Calculated properties

At the HSE06 level, Sc on the Hf site next to Y on the Hf site in hafnium zirconate (HfZrO4) (space group Pc) (polar orthorhombic phase, Hf and Zr in alternate (001) planes, charge -1, spin 1/2, about C1 symmetry, nucleus: O with 2 Zr at 2.05 to 2.17 Å and 1 Hf at 2.16 Å, 2.82 Å from the atom with the most spin) (remark: this charge is never the stable one) shows an atomic p spin population ρp (PAW sphere) of 0.012 electrons.
According to HSE06, Ga on the Al site next to Ge on the Al site in α-aluminum(III) oxide (space group R-3c) (charge 0, spin 1/2, about C3 symmetry, nucleus: O with 2 Al at 1.84 to 1.85 Å, 1 Ga at 2.05 Å and 1 Ge at 2.12 Å, 2.12 Å from the atom with the most spin, mean of 3 alike) (remark: this charge is never the stable one) has an atomic p spin population ρp (PAW sphere) of 0.048 electrons.
At the HSE06 level, Lu on the Hf site next to Ti on the Hf site in baddeleyite-type hafnium(IV) oxide (charge +1, spin 1, about C1 symmetry, nucleus: O with 1 Ti at 2.08 Å and 2 Hf at 2.23 to 2.27 Å, with the most spin) shows an atomic p spin population ρp (PAW sphere) of 0.665 electrons.
According to HSE06, Nb on the Zr site next to Sr on the Zr site in monoclinic zirconium(IV) oxide (space group P2_1/c) (charge 0, spin 1/2, about C1 symmetry, nucleus: O with 2 Zr at 2.04 to 2.10 Å, 1 O at 2.09 Å and 1 Sr at 2.38 Å, with the most spin) (remark: this charge is never the stable one) has an atomic p spin population ρp (PAW sphere) of 0.463 electrons.
At the HSE06 level, N on the O site next to a vacant O site in B1 magnesium monoxide (charge +2, spin 1/2, about C2 symmetry, nucleus: O with 6 Mg at 2.07 to 2.17 Å, 2.9 Å from the atom with the most spin, mean of 2 alike) shows an atomic p spin population ρp (PAW sphere) of 0.017 electrons.
According to HSE06, N on the O site next to Zn on the Sn site in rutile tin(IV) oxide (space group P4_2/mnm) (charge +2, spin 1/2, about C1 symmetry, nucleus: N with 2 O at 1.35 to 1.36 Å and 1 Zn at 2.17 Å, part of the defect and with the most spin) has an atomic p spin population ρp (PAW sphere) of 0.460 electrons.
According to HSE06, Mg on the Al site next to Sc on the Al site in wurtzite aluminium nitride (charge 0, spin 1/2, about Cs symmetry, nucleus: N with 2 Al at 1.84 Å, 1 Mg at 1.99 Å and 1 Sc at 2.05 Å, 3.22 Å from the atom with the most spin) has an atomic p spin population ρp (PAW sphere) of 0.055 electrons.
According to HSE06, B on the Si site next to a Na interstitial defect in quartz (silicon(IV) oxide) (space group P3_221) (charge -1, spin 1/2, about C1 symmetry, nucleus: O with 2 Si at 1.60 to 1.75 Å and 1 Na at 2.23 Å, 1.75 Å from the atom with the most spin) (remark: this charge is never the stable one) has an atomic p spin population ρp (PAW sphere) of 0.068 electrons.
At the HSE06 level, N on the C site next to a Si-on-C antisite defect in 4H-carborundum (4H polytype, charge 0, spin 1/2, on the hexagonal site of C and the quasi-cubic site of C, about Cs symmetry, nucleus: N with 4 Si at 1.88 to 1.91 Å, part of the defect, 1.91 Å from the atom with the most spin) (remark: this charge is never the stable one) shows an atomic p spin population ρp (PAW sphere) of 0.012 electrons.
According to HSE06, O on the N site next to a H interstitial defect in boron nitride (BN) (space group F-43m) (charge +1, spin 1/2, about C3v symmetry, nucleus: N with 4 B at 1.51 to 1.57 Å, 2.05 Å from the atom with the most spin, mean of 3 alike) (remark: this charge is never the stable one) has an atomic p spin population ρp (PAW sphere) of 0.022 electrons.
At the HSE06 level, In on the Ga site next to Li on the Ga site in wurtzite gallium mononitride (space group P6_3mc) (charge -1, spin 1/2, about Cs symmetry, nucleus: Li with 4 N at 1.95 to 2.36 Å, part of the defect, 2.36 Å from the atom with the most spin) shows an atomic p spin population ρp (PAW sphere) of 0.002 electrons.
According to HSE06, Nb on the Ga site in β-gallium sesquioxide (charge +1, spin 1/2, on the Ga site with 6 O at a mean 2.00 Å, about Cs symmetry, nucleus: O with 2 Ga at 1.85 to 1.97 Å and 1 Nb at 2.00 Å, 2.0 Å from the atom with the most spin, mean of 2 alike) has an atomic p spin population ρp (PAW sphere) of 0.003 electrons.
According to HSE06, C on N's site next to N on O's site in Si2N2O (space group Cmc21) (charge -1, spin 1/2, about C1 symmetry, nucleus: N with 3 Si at 1.72 to 1.73 Å, 2.87 Å from the atom with the most spin) has an atomic p spin population ρp (PAW sphere) of 0.013 electrons.
At the HSE06 level, Si on the La site next to a vacant La site in A-type lanthanum sesquioxide (charge -1, spin 1/2, about C1 symmetry, nucleus: O with 1 O at 2.40 Å and 4 La at 2.40 to 2.51 Å, 2.4 Å from the atom with the most spin) (remark: this charge is never the stable one) shows an atomic p spin population ρp (PAW sphere) of 0.215 electrons.